Simulation summary

[EAM (force field)] W5Ti2 (Fmmm, no. 69): G_VRH = 106.8 GPa, polycrystalline Young's modulus (Hill) = 276.2 GPa
[MACE-MPA-0 (machine-learned potential)] L12 PtNi3 (Pm-3m): G_VRH = 92.86 GPa, polycrystalline Young's modulus (Hill) = 243.2 GPa, elastic stiffness coefficient c11 = 292.3 GPa, elastic stiffness coefficient c12 = 172.9 GPa, elastic stiffness coefficient c44 = 124.9 GPa, Voigt-Reuss-Hill Poisson ratio ν_VRH = 0.309
[SevenNet-l3i5 (machine-learned potential)] ordered CuIn0.5Al0.5O2 (C2/m, no. 12): G_VRH = 51.92 GPa, polycrystalline Young's modulus (Hill) = 139.4 GPa
[PBE+D3(BJ)] ZrSSe (P3m1, no. 156): G_VRH = 26.71 GPa, polycrystalline Young's modulus (Hill) = 64.91 GPa, elastic stiffness coefficient c11 = 123.3 GPa, elastic stiffness coefficient c12 = 25.18 GPa, elastic stiffness coefficient c13 = 9.50 GPa
[PET-MAD-S 1.6 (machine-learned potential)] MoNb2Ta2C5 (R-3m, no. 166): G_VRH = 128.7 GPa, polycrystalline Young's modulus (Hill) = 331.5 GPa, elastic stiffness coefficient c11 = 423.0 GPa, elastic stiffness coefficient c12 = 155.3 GPa, elastic stiffness coefficient c13 = 204.9 GPa, elastic stiffness coefficient c33 = 370.8 GPa
[r2SCAN] Bi2Mg2Ba (P-3m1, no. 164): G_VRH = 24.38 GPa, polycrystalline Young's modulus (Hill) = 59.59 GPa, elastic stiffness coefficient c11 = 68.75 GPa, elastic stiffness coefficient c12 = 19.96 GPa, elastic stiffness coefficient c13 = 19.61 GPa
[SevenNet-l3i5 (machine-learned potential)] LiPtSi (F-43m, no. 216): G_VRH = 11.59 GPa, polycrystalline Young's modulus (Hill) = 33.58 GPa, elastic stiffness coefficient c11 = 120.2 GPa, elastic stiffness coefficient c12 = 103.3 GPa, elastic stiffness coefficient c44 = 14.33 GPa, Voigt-Reuss-Hill Poisson ratio ν_VRH = 0.449
[MACE-MPA-0+D3(BJ) (machine-learned potential)] HfPtS2Se2 (P2/m): G_VRH = 18.68 GPa, polycrystalline Young's modulus (Hill) = 49.06 GPa, Voigt-Reuss-Hill Poisson ratio ν_VRH = 0.314
[CHGNet 0.3.0 (machine-learned potential)] cubic SrZrO3 (Pm-3m): G_VRH = 62.56 GPa, polycrystalline Young's modulus (Hill) = 164.6 GPa, elastic stiffness coefficient c11 = 284.6 GPa, elastic stiffness coefficient c12 = 81.20 GPa, elastic stiffness coefficient c44 = 44.70 GPa, Voigt-Reuss-Hill Poisson ratio ν_VRH = 0.316 [measured: SrZrO3 (Pnma): Poisson's ratio 0.25; SrZrO3 (perovskite, Pnma): Young's modulus 169.5 GPa (ceramic, pressureless sintered, nanoindentation)]
[PET-OMat-S (machine-learned potential)] CuHgSTe (R3m, no. 160): G_VRH = 12.22 GPa, polycrystalline Young's modulus (Hill) = 33.90 GPa, elastic stiffness coefficient c11 = 60.58 GPa, elastic stiffness coefficient c12 = 40.44 GPa, elastic stiffness coefficient c13 = 39.68 GPa, elastic stiffness coefficient c33 = 100.2 GPa
[PET-MAD-S 1.6 (machine-learned potential)] Ru2TaTi (P4/mmm, no. 123): G_VRH = 77.35 GPa, polycrystalline Young's modulus (Hill) = 200.1 GPa, elastic stiffness coefficient c11 = 254.2 GPa, elastic stiffness coefficient c12 = 108.9 GPa, elastic stiffness coefficient c13 = 121.8 GPa, elastic stiffness coefficient c33 = 241.6 GPa
[SevenNet-l3i5 (machine-learned potential)] ordered Sn0.25Ge0.375Si0.375 (P3m1, no. 156): G_VRH = 25.08 GPa, polycrystalline Young's modulus (Hill) = 65.78 GPa, elastic stiffness coefficient c11 = 93.45 GPa, elastic stiffness coefficient c12 = 42.19 GPa, elastic stiffness coefficient c13 = 37.83 GPa, elastic stiffness coefficient c33 = 100.4 GPa
[SevenNet-l3i5 (machine-learned potential)] ScTaO4 (Cmmm): G_VRH = 87.78 GPa, polycrystalline Young's modulus (Hill) = 228.8 GPa
[PET-OMat-S+D3(BJ) (machine-learned potential)] NbLi7As4 (C2/c, no. 15): G_VRH = 26.25 GPa, polycrystalline Young's modulus (Hill) = 65.63 GPa, Voigt-Reuss-Hill Poisson ratio ν_VRH = 0.250, longitudinal wave speed cL in a polycrystal = 4.748 km/s, polycrystalline transverse sound velocity = 2.741 km/s, Debye temperature from elastic constants = 349.1 K
[revPBE+D3] diantimony trisulfide (R-3m, no. 166): G_VRH = 25.44 GPa, polycrystalline Young's modulus (Hill) = 61.92 GPa, elastic stiffness coefficient c11 = 97.11 GPa, elastic stiffness coefficient c12 = 25.71 GPa, elastic stiffness coefficient c13 = 20.80 GPa
[PET-OMat-S (machine-learned potential)] CuAu-type In0.5Ga0.5As: G_VRH = 29.17 GPa, polycrystalline Young's modulus (Hill) = 73.66 GPa, elastic stiffness coefficient c11 = 96.50 GPa, elastic stiffness coefficient c12 = 20.09 GPa, elastic stiffness coefficient c13 = 38.08 GPa, elastic stiffness coefficient c33 = 79.77 GPa
[LDA] Al2NP (P3m1, no. 156): G_VRH = 58.58 GPa, polycrystalline Young's modulus (Hill) = 151.4 GPa, elastic stiffness coefficient c11 = 195.6 GPa, elastic stiffness coefficient c12 = 81.65 GPa, elastic stiffness coefficient c13 = 70.71 GPa, elastic stiffness coefficient c33 = 263.2 GPa
[SevenNet-0 (machine-learned potential)] AlCoMnTa (F-43m, no. 216): G_VRH = 54.81 GPa, polycrystalline Young's modulus (Hill) = 150.4 GPa, elastic stiffness coefficient c11 = 241.3 GPa, elastic stiffness coefficient c12 = 173.1 GPa, elastic stiffness coefficient c44 = 75.35 GPa, Voigt-Reuss-Hill Poisson ratio ν_VRH = 0.372
[PBE] SnPbGe2 (P-4m2): G_VRH = 21.85 GPa, polycrystalline Young's modulus (Hill) = 55.42 GPa, elastic stiffness coefficient c11 = 71.71 GPa, elastic stiffness coefficient c12 = 18.33 GPa, elastic stiffness coefficient c13 = 29.77 GPa, elastic stiffness coefficient c33 = 59.41 GPa
[PBE] B2SbP (P-4m2): G_VRH = 112.5 GPa, polycrystalline Young's modulus (Hill) = 258.3 GPa, elastic stiffness coefficient c11 = 287.7 GPa, elastic stiffness coefficient c12 = 16.07 GPa, elastic stiffness coefficient c13 = 60.64 GPa
[PET-OMat-S (machine-learned potential)] Ge3Hf3N8 (P-6, no. 174): G_VRH = 35.93 GPa, polycrystalline Young's modulus (Hill) = 99.31 GPa, elastic stiffness coefficient c11 = 188.9 GPa, elastic stiffness coefficient c12 = 128.7 GPa, elastic stiffness coefficient c13 = 91.75 GPa, elastic stiffness coefficient c33 = 262.3 GPa
[PET-OMat-S (machine-learned potential)] ordered In0.25Al0.75 (Cmmm, no. 65) (remark: doubtful: it relaxed to a cell whose proportions differ from the given one's by over 8%): G_VRH = 20.55 GPa, polycrystalline Young's modulus (Hill) = 55.27 GPa, Voigt-Reuss-Hill Poisson ratio ν_VRH = 0.344, longitudinal wave speed cL in a polycrystal = 4.537 km/s, polycrystalline transverse sound velocity = 2.210 km/s, Debye temperature from elastic constants = 275.5 K
[SevenNet-0 (machine-learned potential)] Al2CuCo (P4/mmm, no. 123): G_VRH = 35.04 GPa, polycrystalline Young's modulus (Hill) = 96.25 GPa, elastic stiffness coefficient c11 = 169.6 GPa, elastic stiffness coefficient c12 = 114.4 GPa, elastic stiffness coefficient c13 = 111.1 GPa, elastic stiffness coefficient c33 = 139.7 GPa
[MACE-MPA-0 (machine-learned potential)] VGaP (P-62m): G_VRH = 19.25 GPa, polycrystalline Young's modulus (Hill) = 54.73 GPa, elastic stiffness coefficient c11 = 158.8 GPa, elastic stiffness coefficient c12 = 114.1 GPa, elastic stiffness coefficient c13 = 85.96 GPa, elastic stiffness coefficient c33 = 156.5 GPa